Calculated properties

At the DFT-r2SCAN level, Z-phase CrTaN in P4/nmm shows a D_calc of 12.31 g/cm^3, an energy of cohesion of 6.23 eV per atom and a DOS at the Fermi level of 0.319 per eV per atom.

At the r2SCAN+rVV10 level, Cu2HgBeO5 in C2/m shows a D_calc of 6.38 g/cm^3, an energy relative to competing phases of 158 meV/atom, an energy of cohesion of 4.01 eV per atom and a DOS at the Fermi level of 0.15 per eV per atom.

According to r2SCAN+rVV10, Cu2Pd3Te4 in P1 has a D_calc of 7.98 g/cm^3, an energy relative to competing phases of 108 meV/atom, an energy of cohesion of 3.69 eV per atom and a DOS at the Fermi level of 0.45 per eV per atom.

According to r2SCAN+U, TiNb2O5 in P-1 has a D_calc of 5.24 g/cm^3.

At the r2SCAN+U level, CuMnSbO4 in P2/m shows a D_calc of 5.04 g/cm^3.

At the DFT-r2SCAN level, Ca3N2 in C2/m shows a D_calc of 2.67 g/cm^3, an energy relative to competing phases of 59 meV/atom and an energy of cohesion of 4.06 eV per atom. Experimentally, Ca3N2 (hexagonal) has a density of 2.63 g/cm³ (290 K).

At the vdW-DF-cx level, tetragonal silicon disulfide shows a D_calc of 2.38 g/cm^3. In the lab, SiS2 (orthorhombic, Ibam) shows a density of 2.02 g/cm³.

At the r2SCAN+rVV10 level, zinc oxide (ZnO) in P42/mnm shows a D_calc of 5.53 g/cm^3, an energy relative to competing phases of 38 meV/atom and an energy of cohesion of 3.89 eV per atom. Measurements on ZnO (hexagonal, P63mc) find a cohesive energy of 724 kJ/mol (atomization energy at 0 K). Measurements on ZnO (wurtzite, P63mc) find a density of 5.7 g/cm³ (300 K).

According to DFT-r2SCAN, VMn2 in P-3m1 has a D_calc of 6.40 g/cm^3, an energy relative to competing phases of 75 meV/atom, an energy of cohesion of 3.80 eV per atom and a DOS at the Fermi level of 0.67 per eV per atom.

According to r2SCAN+rVV10, InSnSiN3 in P21 has a D_calc of 5.89 g/cm^3, an energy relative to competing phases of 97 meV/atom and an energy of cohesion of 4.70 eV per atom.

At the DFT-r2SCAN level, Zr6MnRu3Al2O2 in R-3m shows a D_calc of 7.49 g/cm^3, an energy relative to competing phases of 16 meV/atom, an energy of cohesion of 6.22 eV per atom and a DOS at the Fermi level of 0.59 per eV per atom.

According to DFT-r2SCAN, Ba2SmMgN3 in C2/m has a D_calc of 5.47 g/cm^3 and an energy relative to competing phases of 69 meV/atom.

According to r2SCAN+U, NiW2O6 in P42/mnm has a D_calc of 8.96 g/cm^3 and an energy relative to competing phases of 57 meV/atom.

At the DFT-PBEsol level, Li2NiPt6Ga3 in I4/mmm shows a D_calc of 14.93 g/cm^3, an energy relative to competing phases of 3 meV/atom and a DOS at the Fermi level of 0.46 per eV per atom.

At the r2SCAN+U level, CuGa2O4 in Imma shows a D_calc of 6.17 g/cm^3 and an energy relative to competing phases of 26 meV/atom. In the lab, CuGa2O4 (spinel, Fd-3m) shows a density of 6.17 g/cm³ (X-ray density).

At the r2SCAN+U level, CaV5O7 in P21 shows a D_calc of 5.00 g/cm^3 and an energy relative to competing phases of 17 meV/atom.

At the r2SCAN+rVV10 level, Ca5Bi6NiO12Cl6 in Amm2 shows a D_calc of 5.91 g/cm^3, an energy relative to competing phases of 34 meV/atom and an energy of cohesion of 4.55 eV per atom.

At the r2SCAN+rVV10 level, Sc4As2S3 in P-1 shows a D_calc of 3.76 g/cm^3, an energy relative to competing phases of 40 meV/atom, an energy of cohesion of 5.48 eV per atom and a DOS at the Fermi level of 0.01 per eV per atom.

According to r2SCAN+rVV10, LiBr in P63/mmc has a D_calc of 3.59 g/cm^3, an energy relative to competing phases of 10 meV/atom and an energy of cohesion of 3.28 eV per atom. Experiment gives LiBr (Fm-3m) a density of 3450 kg/m³ (298 K). Experiment gives LiBr (NaCl type, Fm-3m) a cohesive energy of 3.23 eV per atom.

At the r2SCAN+rVV10 level, La2AlWN5 in Ima2 shows a D_calc of 7.65 g/cm^3, an energy relative to competing phases of 95 meV/atom and an energy of cohesion of 6.36 eV per atom.

At the DFT-r2SCAN level, ScAlTiO5 in Pnnm shows a D_calc of 3.17 g/cm^3 and an energy of cohesion of 6.75 eV per atom.

At the r2SCAN+rVV10 level, Ag2Ta2Se5 in P-1 shows a D_calc of 8.06 g/cm^3, an energy relative to competing phases of 21 meV/atom, an energy of cohesion of 4.70 eV per atom and a DOS at the Fermi level of 0.21 per eV per atom.

At the DFT-r2SCAN level, HfMo2Mn in P4/nmm shows a D_calc of 10.54 g/cm^3, an energy relative to competing phases of 52 meV/atom, an energy of cohesion of 5.30 eV per atom and a DOS at the Fermi level of 0.62 per eV per atom.

According to DFT-r2SCAN, antimony tetroxide (SbO2) in Cm (spin-restricted) has a D_calc of 5.48 g/cm^3 and an energy of cohesion of 4.09 eV per atom. When SbO2 (phase not stated) is measured, the density is 6.64 g/cm³ (artificial, from specific gravity) and the cohesive energy is 4.1853 eV per atom (0 K).

According to r2SCAN+rVV10, InAlTe2 in R3m has a D_calc of 4.96 g/cm^3, an energy relative to competing phases of 21 meV/atom and an energy of cohesion of 3.28 eV per atom.

According to r2SCAN+U, AlCr7O12 in R3 has a D_calc of 5.06 g/cm^3 and an energy relative to competing phases of 6 meV/atom.

According to r2SCAN+rVV10, Ga2O2(SeO3) in P1 has a D_calc of 4.99 g/cm^3, an energy relative to competing phases of 21 meV/atom and an energy of cohesion of 4.49 eV per atom.

According to DFT-r2SCAN, Sc2Ir5SnB2 in P4/mbm has a D_calc of 14.05 g/cm^3, an energy relative to competing phases of -17 meV/atom, an energy of cohesion of 6.74 eV per atom and a DOS at the Fermi level of 0.21 per eV per atom.

At the DFT-r2SCAN level, zircon-type ZrSiO4 shows a D_calc of 4.63 g/cm^3, an energy relative to competing phases of -40 meV/atom and an energy of cohesion of 7.04 eV per atom. Experiment gives it a density of 4.6 g/cm³ (zircon, natural zircon sand grains).

At the DFT-r2SCAN level, GdIn2O4 in R3m shows a D_calc of 7.06 g/cm^3, an energy relative to competing phases of 60 meV/atom and an energy of cohesion of 5.26 eV per atom.

According to r2SCAN+rVV10, Ag2InSbO6 in P-1 has a D_calc of 7.02 g/cm^3, an energy relative to competing phases of 24 meV/atom, an energy of cohesion of 4.01 eV per atom and a DOS at the Fermi level of 0.16 per eV per atom.

According to r2SCAN+rVV10, AgRuS3 in P21 (spin-restricted) has a D_calc of 6.08 g/cm^3, an energy of cohesion of 4.26 eV per atom and a DOS at the Fermi level of 0.111 per eV per atom.